First-principles data

- cubic BAs, O dopant on an As site, charge +1, O relaxed off the site: hybrid DFT (HSE06) (remark: from a small supercell, whose images affect the defect strongly) distance from O to B (the 2 nearest B among the neighbors of O and of its starting site) 1.48 Å, stretching force constant between O and B (the 2 nearest B among the neighbors of O and of its starting site) 11.5 eV/Å², distance from O to B (the 3rd to 4th nearest B among the neighbors of O and of its starting site) 2.77 Å, stretching force constant between O and B (the 3rd to 4th nearest B among the neighbors of O and of its starting site) -1.4 eV/Å²